Computed values

Zn₂Sn₂SbAs₃ in #5; r2SCAN+rVV10; bulk modulus 60 GPa
Sr3Ag11 in Immm; DFT (PBEsol); bulk modulus 66 GPa
K₂NaInSb₂ (potassium sodium indium antimonide) in #64; r2SCAN+rVV10; bulk modulus 23 GPa
Rh-Zn-Ga compound Rh₆Zn₅Ga in #65; DFT (r2SCAN); bulk modulus 199 GPa